First-principles data

formula  symmetry  theory  formation energy per atom [eV per atom]
Tl2SrMgF6  C2/m  DFT-r2SCAN  -3.14
CaHf8S16  P-3m1  r²SCAN+rVV10  -1.85
BaF6Hf  Fm-3m  DFT-r2SCAN  -4.12
Ca2GePt  P21/m  DFT-r2SCAN  -0.87
CuMnSTe  R3m  DFT-r2SCAN  -0.53
Ag2RuV  P4/nmm  DFT-r2SCAN  -0.07
Ru3ScZr2  P-3m1  DFT-r2SCAN  -0.73
ThZn2  P6/mmm  DFT-r2SCAN  -0.30